DFT results

hybrid DFT (HSE06) run on Sr5Al6 [P-6m2], Ba substituting for Sr (14-fold site), 1 in 20 finished: near-Fermi-level density of states (DOS, window half-width ≈ 0.4 eV) = 0.490 states/eV per atom
r²SCAN+rVV10 run on TaNb2Mo3 [Cmmm], (010) facet, film thickness 6.9 Å finished: vacuum work function = 4.83 eV
BEEF-vdW run on LaCr2Si2C [P4/mmm], neutral La vacancy, 24-atom cell, from the pure elements (remark: doubtful: it includes the strain energy of another functional's geometry) finished: defect formation enthalpy ΔHf = 4.23 eV
DFT-PBEsol run on LaZn3In [C2/m], Cd_Zn (4-fold site), substituted fraction x = 1/18 finished: a-axis length = 6.186 Å, unit-cell parameter b = 10.80 Å, lattice constant c = 6.167 Å, mean dopant-site bond length (CN = 4) = 2.659 Å, relative variation of the volume per atom = 1.087 %
WC run on Ta2W [I4/mmm], (001) surface, 19.5 Å film (remark: doubtful: it includes the strain energy of another functional's geometry) finished: surface energy σ = 2.94 J/m^2
r²SCAN+SOC run on Nb4V2Mo3 [P-3m1] finished: near-Fermi-level density of states (DOS, window half-width ≈ 0.2 eV) = 1.029 states/eV per atom
hybrid DFT (HSE06) run on Ga13CN [R3m] finished: ΔEf = 0.10 eV per atom
r²SCAN+rVV10 run on NaMg2AlSe4 [I-42m], (100) facet, film thickness 15.7 Å finished: IP = 5.86 eV
DFT (r2SCAN) run on Cu2HgBr3I [P1] finished: a-axis length = 5.968 Å, unit-cell parameter b = 5.969 Å, lattice constant c = 7.013 Å
r²SCAN+D3(BJ) run on Pt3TeSe4S [Cm] finished: volume per atom = 21.4 Å³/atom
DFT-PBEsol run on CaMgIn [Pnma], (001) surface, 8.7 Å film finished: calculated energy band gap = 0.00 eV
DFT-PBEsol run on Ni7Li4Cu [Pm] finished: near-Fermi-level density of states (DOS, window half-width ≈ 0.4 eV) = 1.019 states/eV per atom, spin polarisation in the vicinity of the Fermi level = -30.69 %, largest on-site spin moment = 0.410 μ_B, excess enthalpy over a mechanical mixture of Pmm2 Ni7Cu5 and Pmm2 Ni7Li5 = -13.90 meV atom⁻¹
hybrid DFT (HSE06) run on cubic potassium hexafluorogermanate, (110) facet, film thickness 11.6 Å finished: IP = 10.19 eV
HSEsol run on PtNi3Al4 [I4/mmm] finished: near-Fermi-level density of states (DOS, window half-width ≈ 0.4 eV) = 0.297 states/eV per atom
BEEF-vdW run on hexagonal Mn3Sn [P63/mmc], In_Sn, substituted fraction x = 1/6 (remark: doubtful: the result may owe much to the strain of another method's geometry) finished: near-Fermi-level density of states (DOS, window half-width ≈ 0.4 eV) = 1.000 states/eV per atom, spin polarisation in the vicinity of the Fermi level = -35.57 %, net spin magnetic moment per cell = 56.97 μ_B, largest on-site spin moment = 3.209 μ_B
DFT-PBEsol run on Ba3Ag2 [R-3], Au_Ag, substituted fraction x = 1/12 finished: substitution energy E_sub = -0.96 eV
DFT-PBEsol run on Y4Ag2InGa [R-3m], (11-20) facet, film thickness 5.1 Å finished: surface energy σ = 1.13 J/m^2
DFT-PBEsol run on Np2Ni2In [P4/mbm] (remark: not the ground state) finished: a-axis length = 7.016 Å, lattice constant c = 3.734 Å
DFT (r2SCAN) run on In2Ga2S3Se, Ge_Ga (next to 1 In and 3 S) in a sheet, 12.5% Ge substitution (remark: doubtful) finished: vacuum work function = 4.75 eV
HISS run on La2YRhPd2Sn3 [Amm2], (010) facet, film thickness 19.6 Å finished: vacuum work function = 2.60 eV
r²SCAN+rVV10 run on Ta2CrRu [Fm-3m], Cu_Ru, substituted fraction x = 1/8 finished: substitution energy E_sub = 1.63 eV
DFT (r2SCAN) run on InGaSTe, Hg_Ga in a sheet, substituted fraction x = 1/9 finished: a-axis length = 3.936 Å, geometric thickness (center to center of the outermost atoms) = 5.394 Å, mean dopant-site bond length (CN = 4) = 2.740 Å, relative change in area per atom = -1.593 %
hybrid DFT (HSE06) run on BaSn3O4 [P-62c] finished: calculated widest gap in the density of states around EF = 2.578 eV, calculated HOMO-LUMO gap = 2.578 eV
DFT-PBEsol run on Mn2Fe10CoNi [Amm2] (remark: doubtful) finished: volume per atom = 10.7 Å³/atom
DFT (LDA) run on CdSnZn2Te4 [I-4], Sb_Cd, substituted fraction x = 1/4 (remark: doubtful) finished: net spin magnetic moment per cell = 0.260 μ_B, largest on-site spin moment = 0.046 μ_B
SevenNet-l3i5 (machine-learned potential) run on WVS3Te [P3m1], neutral V vacancy (6-fold site), 36-atom cell, from the pure elements (remark: doubtful: it includes the strain energy of another functional's geometry) finished: defect formation enthalpy ΔHf = 4.71 eV
DFT (r2SCAN) run on HfRh3Ge2 [P63/mmc], Nb substituting for Hf, 1 in 6 finished: a-axis length = 4.239 Å, lattice constant c = 11.62 Å, mean dopant-site bond length (CN = 14) = 2.923 Å, relative variation of the volume per atom = -0.463 %
hybrid DFT (HSE06) run on fluorite-type platinum dialuminide [Fm-3m], Bi_Pt, substituted fraction x = 1/16 finished: near-Fermi-level density of states (DOS, window half-width ≈ 0.4 eV) = 0.310 states/eV per atom
MACE-MPA-0 (machine-learned potential) run on LiZrCu3Au [R3m] finished: GH = 40.42 GPa, Young's modulus (Voigt–Reuss–Hill average) = 108.0 GPa, maximum zone-centre phonon frequency ω_max of the modelled cell = 305.6 cm⁻¹, polycrystalline Poisson's ratio ν (Hill average) = 0.336, longitudinal acoustic velocity (polycrystalline average) = 4.326 km s⁻¹, polycrystalline shear wave velocity = 2.152 km s⁻¹
HSE03 run on MgLaRh4 [F-43m], V_La⁰, 24-atom supercell finished: near-Fermi-level density of states (DOS, window half-width ≈ 0.4 eV) = 0.714 states/eV per atom
DFT-PBEsol run on Ca3SnSe4, (110)-cut slab, ~12 Å thick ({100} of the parent cubic lattice), outermost Ca replaced by Mg finished: IP = 4.71 eV
DFT (r2SCAN) run on LuFe4B [P6/mmm], C_B, substituted fraction x = 1/6 finished: near-Fermi-level density of states (DOS, window half-width ≈ 0.4 eV) = 0.491 states/eV per atom, spin polarisation in the vicinity of the Fermi level = -28.34 %, net spin magnetic moment per cell = 50.72 μ_B, largest on-site spin moment = 2.804 μ_B